1. AgCu5Sn2 (Pmm2, no. 25): DFT (r2SCAN) lattice constant a 4.331 Å, lattice constant b 5.777 Å, lattice constant c 4.778 Å
2. LiNbO3-type ZnSnO3 (R3c), Nb substituting for Sn, 25% Nb: DFT (r2SCAN) lattice constant a 5.273 Å, lattice constant c 14.10 Å, change in volume per atom 0.673 %
3. Hf3RhS6 (R-3): DFT (r2SCAN) lattice constant a 6.198 Å, lattice constant c 17.55 Å, density 7.088 g/cm³, mean distance to the nearest neighbour 2.497 Å, shortest distance between two atoms 2.482 Å
4. MgCo2P2 (I4/mmm, no. 139), cobalt-site palladium (Pd_Co), substitution level 1/10: DFT (r2SCAN) lattice constant a 3.768 Å, lattice constant c 9.049 Å, mean distance from the doped site to its 4 nearest neighbours 2.358 Å, change in volume per atom 2.596 %
5. hexagonal graphite (carbon), zinc substitutional (Zn_C) (site 1 of 2), substitution level 1/48: r²SCAN+rVV10 (remark: doubtful: the cell's symmetry or starting geometry may have kept it from a lower structure) lattice constant a 2.492 Å, lattice constant c 6.661 Å, mean distance from the doped site to its 3 nearest neighbours 1.736 Å, change in volume per atom 3.469 %
6. L12 AuCu3 (Pm-3m), Ca substituting for Au, 1 in 8: DFT (r2SCAN) lattice constant a 3.759 Å, mean distance from the doped site to its 12 nearest neighbours 2.726 Å, change in volume per atom 2.117 %
7. wurtzite-stannite Cu2HgGeS4, germanium-site tin (Sn_Ge), substitution level 1/4: DFT (r2SCAN) lattice constant a 7.741 Å, lattice constant b 6.593 Å, lattice constant c 6.349 Å, mean distance from the doped site to its 4 nearest neighbours 2.423 Å, change in volume per atom 1.775 %
8. La2Te5 (P2_1/m, no. 11), tellurium-site phosphorus (P_Te) (site 5 of 5), substitution level 1/20: r²SCAN+D3(BJ) lattice constant a 4.457 Å, lattice constant b 4.447 Å, lattice constant c 22.66 Å, mean distance from the doped site to its 6 nearest neighbours 3.159 Å, change in volume per atom -0.360 %